Simulation summary

1. bare buckled-dimer Si(100)-p(2×2) + Cl (13.5 nm⁻²), recoil ejection of Cl from the surface, topmost Cl, bonded to 1 surface Si atom, initial velocity along the outward normal, 1.18 nm² supercell, T = 0 K: HSE06 on r²SCAN geometries (remark: the same calculation in r2SCAN missed its lab check on differences between elements' cohesive energies) unrelaxed binding energy of Cl (cost of removal as a neutral atom, all atoms fixed) 4.34 eV